{"compound": "Au₄Ca₅", "space_group": "P2₁/c", "method": "r2SCAN", "elastic stiffness C11 [GPa]": 68.2, "elastic stiffness C12 [GPa]": 40.4, "elastic stiffness C13 [GPa]": 35.7, "elastic stiffness C22 [GPa]": 71.7, "elastic stiffness C23 [GPa]": 36.9, "elastic stiffness C33 [GPa]": 54.5}
{"compound": "C₁₀H₁₄Br₂ClN", "space_group": "P1̄", "method": "r2SCAN+rVV10", "elastic stiffness C11 [GPa]": 17.3, "elastic stiffness C12 [GPa]": 8.6, "elastic stiffness C13 [GPa]": 12.0, "elastic stiffness C22 [GPa]": 18.2, "elastic stiffness C23 [GPa]": 11.0, "elastic stiffness C33 [GPa]": 14.3}
{"compound": "GaInBa₃Si₂", "space_group": "Imm2", "method": "r2SCAN", "elastic stiffness C11 [GPa]": 85.7, "elastic stiffness C12 [GPa]": 15.4, "elastic stiffness C13 [GPa]": 19.1, "elastic stiffness C22 [GPa]": 65.1, "elastic stiffness C23 [GPa]": 23.2, "elastic stiffness C33 [GPa]": 65.4}
{"compound": "Sn₂PtMg₈", "space_group": "Immm", "method": "r2SCAN", "elastic stiffness C11 [GPa]": 102, "elastic stiffness C12 [GPa]": 41.4, "elastic stiffness C13 [GPa]": 22.6, "elastic stiffness C22 [GPa]": 69.0, "elastic stiffness C23 [GPa]": 38.2, "elastic stiffness C33 [GPa]": 77.7}